PET-OMat-S (machine-learned potential) run on InRbI2 (C2/c) finished: shear modulus (Hill average) = 4.00 GPa, Young's modulus (Hill average) = 10.17 GPa, highest zone-centre vibration of the computed cell = 82.05 cm⁻¹, Poisson's ratio (Hill average) = 0.270, longitudinal speed of sound in a polycrystal = 1.807 km/s, transverse speed of sound in a polycrystal = 1.014 km/s
PBEsol run on InRb2KCl6 (R-3) finished: shear modulus (Hill average) = 3.74 GPa, Young's modulus (Hill average) = 10.41 GPa, elastic constant C11 = 28.16 GPa, elastic constant C12 = 15.59 GPa, elastic constant C13 = 10.24 GPa
PET-MAD-S 1.6 (machine-learned potential) run on ordered Cd0.75Zn0.25Te (Pmm2) finished: shear modulus (Hill average) = 15.00 GPa, Young's modulus (Hill average) = 39.97 GPa, Poisson's ratio (Hill average) = 0.333, longitudinal speed of sound in a polycrystal = 3.245 km/s, transverse speed of sound in a polycrystal = 1.626 km/s, elastic Debye temperature = 168.6 K
MACE-MPA-0 (machine-learned potential) run on Ni3Co3Nb2 (C222) finished: shear modulus (Hill average) = 102.7 GPa, Young's modulus (Hill average) = 267.0 GPa, highest zone-centre vibration of the computed cell = 237.3 cm⁻¹, energy of mixing from NbCo3 and NbNi3 in the I4/mmm structure = -1.340 meV/atom, Poisson's ratio (Hill average) = 0.300, longitudinal speed of sound in a polycrystal = 6.333 km/s
MACE-MPA-0 (machine-learned potential) run on Cu2ScNaCl6 (R-3) finished: shear modulus (Hill average) = 9.41 GPa, Young's modulus (Hill average) = 24.69 GPa, highest zone-centre vibration of the computed cell = 274.2 cm⁻¹, Poisson's ratio (Hill average) = 0.311, longitudinal speed of sound in a polycrystal = 3.532 km/s, transverse speed of sound in a polycrystal = 1.849 km/s
MACE-MPA-0 (machine-learned potential) run on Cu2MgSiSe4 (I-42m) finished: shear modulus (Hill average) = 20.60 GPa, Young's modulus (Hill average) = 55.44 GPa, elastic constant C11 = 81.01 GPa, elastic constant C12 = 54.38 GPa, elastic constant C13 = 50.47 GPa, elastic constant C33 = 69.48 GPa
PBEsol run on Mg2Ge2PN3 (C2) finished: shear modulus (Hill average) = 56.56 GPa, Young's modulus (Hill average) = 146.3 GPa, highest zone-centre vibration of the computed cell = 676.7 cm⁻¹, energy of mixing from MgGeP2 and MgGeN2 in the I-42d structure = 121.5 meV/atom, Poisson's ratio (Hill average) = 0.293, longitudinal speed of sound in a polycrystal = 6.929 km/s
SevenNet-l3i5 (machine-learned potential) run on Sr2SiO4 (I4/mmm) finished: shear modulus (Hill average) = 71.50 GPa, Young's modulus (Hill average) = 181.3 GPa, elastic constant C11 = 190.9 GPa, elastic constant C12 = 89.66 GPa, elastic constant C13 = 95.24 GPa, elastic constant C33 = 238.2 GPa
PET-OMat-S (machine-learned potential) run on BaRu2GeP (I4mm) finished: shear modulus (Hill average) = 39.92 GPa, Young's modulus (Hill average) = 99.53 GPa, elastic constant C11 = 152.9 GPa, elastic constant C12 = 61.18 GPa, elastic constant C13 = 44.59 GPa, elastic constant C33 = 59.86 GPa
PET-OMAD-S (machine-learned potential) run on In2YKI3Cl3 (P1) finished: shear modulus (Hill average) = 3.40 GPa, Young's modulus (Hill average) = 9.35 GPa, highest zone-centre vibration of the computed cell = 252.7 cm⁻¹, Poisson's ratio (Hill average) = 0.377, longitudinal speed of sound in a polycrystal = 2.111 km/s, transverse speed of sound in a polycrystal = 0.939 km/s
SevenNet-l3i5 (machine-learned potential) run on ZrOsSi (P-62m) finished: shear modulus (Hill average) = 51.05 GPa, Young's modulus (Hill average) = 141.5 GPa, elastic constant C11 = 281.3 GPa, elastic constant C12 = 166.9 GPa, elastic constant C13 = 182.2 GPa, elastic constant C33 = 243.5 GPa
Stillinger-Weber (force field) run on Cd6Te4SSe (Cm) finished: shear modulus (Hill average) = 23.83 GPa, Young's modulus (Hill average) = 61.10 GPa, highest zone-centre vibration of the computed cell = 338.6 cm⁻¹, energy of mixing from Cd6S5Se and Cd6Te5Se in the P31m structure = 7.198 meV/atom, Poisson's ratio (Hill average) = 0.282, longitudinal speed of sound in a polycrystal = 3.694 km/s
PBEsol run on InSnF5 (Immm) finished: shear modulus (Hill average) = 9.49 GPa, Young's modulus (Hill average) = 25.71 GPa, Poisson's ratio (Hill average) = 0.354, longitudinal speed of sound in a polycrystal = 3.313 km/s, transverse speed of sound in a polycrystal = 1.574 km/s, elastic Debye temperature = 193.1 K
SevenNet-0 (machine-learned potential) run on TaNa3Se4 (I-42m) finished: shear modulus (Hill average) = 4.68 GPa, Young's modulus (Hill average) = 12.71 GPa, elastic constant C11 = 21.46 GPa, elastic constant C12 = 14.11 GPa, elastic constant C13 = 11.22 GPa, elastic constant C33 = 19.25 GPa
PBEsol run on RhHfLiGe (F-43m) finished: shear modulus (Hill average) = 72.48 GPa, Young's modulus (Hill average) = 188.0 GPa, elastic constant C11 = 209.5 GPa, elastic constant C12 = 126.8 GPa, elastic constant C44 = 105.5 GPa
PET-OMAD-S (machine-learned potential) run on SnZrO4 (I4_1md) finished: shear modulus (Hill average) = 66.17 GPa, Young's modulus (Hill average) = 178.0 GPa, highest zone-centre vibration of the computed cell = 742.1 cm⁻¹, energy of mixing from SnO2 and ZrO2 in the P42/mnm structure = 31.86 meV/atom, Poisson's ratio (Hill average) = 0.345, longitudinal speed of sound in a polycrystal = 6.786 km/s
PBEsol run on AgTlSnClF5 (P1) finished: shear modulus (Hill average) = 5.39 GPa, Young's modulus (Hill average) = 14.43 GPa, highest zone-centre vibration of the computed cell = 517.6 cm⁻¹, energy of mixing from AgTlSnF6 and AgTlSnCl6 in the P312 structure = -11.73 meV/atom, Poisson's ratio (Hill average) = 0.340, longitudinal speed of sound in a polycrystal = 2.095 km/s
PET-OMat-S (machine-learned potential) run on InAl2GaAs2PSb (Pm) finished: shear modulus (Hill average) = 33.05 GPa, Young's modulus (Hill average) = 82.95 GPa, highest zone-centre vibration of the computed cell = 391.5 cm⁻¹, energy of mixing from GaAl3As2PSb and GaIn3As2PSb in the Pm structure = 1.501 meV/atom, Poisson's ratio (Hill average) = 0.255, Vickers hardness (empirical estimate) = 4.990 GPa
PET-OMat-S (machine-learned potential) run on Nb2Ta2CN3 (Pmm2) finished: shear modulus (Hill average) = 199.9 GPa, Young's modulus (Hill average) = 494.6 GPa, Poisson's ratio (Hill average) = 0.237, longitudinal speed of sound in a polycrystal = 7.200 km/s, transverse speed of sound in a polycrystal = 4.229 km/s, elastic Debye temperature = 624.3 K
MACE-MPA-0 (machine-learned potential) run on Li2Rb2OBr2 (I4/mmm) finished: shear modulus (Hill average) = 8.83 GPa, Young's modulus (Hill average) = 22.58 GPa, elastic constant C11 = 29.83 GPa, elastic constant C12 = 28.08 GPa, elastic constant C13 = 3.53 GPa, elastic constant C33 = 29.08 GPa
r2SCAN run on HfZr2GeO8 (C2/m) finished: shear modulus (Hill average) = 109.0 GPa, Young's modulus (Hill average) = 281.1 GPa, Poisson's ratio (Hill average) = 0.290, longitudinal speed of sound in a polycrystal = 7.495 km/s, transverse speed of sound in a polycrystal = 4.078 km/s
PET-OMAD-S (machine-learned potential) run on PbBePAs (I2_12_12_1) finished: shear modulus (Hill average) = 33.72 GPa, Young's modulus (Hill average) = 85.80 GPa, Poisson's ratio (Hill average) = 0.272, longitudinal speed of sound in a polycrystal = 4.173 km/s, transverse speed of sound in a polycrystal = 2.335 km/s, elastic Debye temperature = 277.8 K
MACE-MPA-0 (machine-learned potential) run on V7Rh (Im-3m) finished: shear modulus (Hill average) = 59.28 GPa, Young's modulus (Hill average) = 161.9 GPa, elastic constant C11 = 301.4 GPa, elastic constant C12 = 151.3 GPa, elastic constant C44 = 50.61 GPa, Poisson's ratio (Hill average) = 0.366
GFN1-xTB (tight binding) run on Al5NP3As (Imm2) finished: shear modulus (Hill average) = 33.52 GPa, Young's modulus (Hill average) = 87.00 GPa, Poisson's ratio (Hill average) = 0.298, Vickers hardness (empirical estimate) = 5.061 GPa, longitudinal speed of sound in a polycrystal = 6.565 km/s, transverse speed of sound in a polycrystal = 3.522 km/s